First-principles data

With r2SCAN+D3(BJ)-ATM, we obtain for Cd5SSe4 in I-4 a calculated band gap of 1.12 eV.
With ωB97X, we obtain for HgAl₄Sb₄Te in Cm, no. 8 a calculated band gap of 5.66 eV.
With DFT (PBEsol), we obtain for the (101) face of BaSc₂As₂ in I4/mmm, no. 139 (d_slab = 4.2 Å) a calculated band gap of 0.00 eV.
With HSEsol, we obtain for the (112̄0) face of YTlSeTe in P6̄m2, no. 187 (d_slab = 6.3 Å) a calculated band gap of 1.98 eV.